zinc(II) sulfide (#216), under an applied pressure of 12 GPa by PBE => relative enthalpy ΔH vs. the R3m polymorph -1.24 meV per atom